crystal & symmetry & method & volume [Å³/atom] \\
\hline
indium gallium aluminum phosphide (InGa2AlP4) & P-42m, no. 111 & HSE06 hybrid DFT & 21.6 \\